DFT results

HfO₆Sn₂ (Pnnm), temperature: 300, grain: 20, mass of: Sn, mass: 178.5 | Boltzmann equation in PET-MAD, on a structure that the potential relaxed and DFT didn't, with Sn's mass set to 178.5 | mean lattice thermal conductivity in grains of 20 nm at 300 K by the Boltzmann equation in a learned potential, with one element's mass changed: 8.66 W/(m K)